Simulation summary

Compound & Space group & Case & Theory & Remark & Formation enthalpy [eV per atom] \\
\hline
Cu$_5$Co$_2$Ni$_5$ & C2/m, no. 12 & - & DFT-HSE06 & doubtful: it includes the strain energy of another functional's geometry & 0.04 \\
Li$_2$Sn$_3$SiTe$_6$ & C2/m, no. 12 & - & DFT-HSE06 & doubtful: it includes the strain energy of another functional's geometry & -0.36 \\
Zn$_2$GaAl & Pmma, no. 51 & - & DFT-PBEsol & - & 0.02 \\
W2MoPt & R-3m & - & DFT-r2SCAN & - & 0.23 \\
Cu$_3$SiTe$_4$ & I-42m, no. 121 & - & PET-OMat-S (machine-learned potential) & - & -0.11 \\
Ti$_4$Ni$_3$ & P6/mmm, no. 191 & - & DFT (LDA) & - & -0.39 \\
TaSe$_2$ & P2$_1$/c, no. 14 & - & SevenNet-l3i5 (machine-learned potential) & - & -0.60 \\
Ti4Co3IrBi4 & P-43m & - & DFT-r2SCAN & - & -0.35 \\
ZrTaCSn & P3m1, no. 156 & P3m1 ordering, 33% unlike pairs & vdW-DF3-opt1 & doubtful: it includes the strain energy of another functional's geometry & -0.66 \\
Al5PBi2Sb2 & I-4m2 & - & DFT-PBEsol & - & -0.06 \\
C$_{20}$H$_{13}$Br$_2$P & P-1, no. 2 & - & DFT (LDA) & doubtful: it includes the strain energy of another functional's geometry & 0.01 \\
C12H16ZnN2S8 & C2/m & - & rVV10 & - & -0.08 \\